First-principles data

According to HSE, a substitutional arsenic impurity at the oxygen site (AsO) in monoclinic HfO2 in P2_1/c, no. 14 (3-fold Hf-coordinated O site, mean distance 2.08 Å, total magnetic moment 0 μB for q = +1 and 1 μB for q = 0) (remark: it has rearranged away from the named sites; one charge is never the lowest (negative U); the host also self-traps holes; such barriers missed their lab check, and real ones can be far lower) has a classical barrier to hole trapping by the defect in charge state 0, from configuration-coordinate curves of 1.61 eV and an activation barrier for capture of a hole at charge 0, Marcus model of 0.53 eV.